Simulation summary

Formula; Case; Theory; Nearest surface Co distance from adsorbate C [Å]; Nearest surface Al distance from adsorbate C [Å]; d_C–H of the adsorbed species [Å]
CH adsorbed on Al/Co-terminated CoAl(110) precovered with 3.3 Al(CH3) per nm²; 0.91 nm² cell; rev-vdW-DF2; 1.82; 2.36; 1.10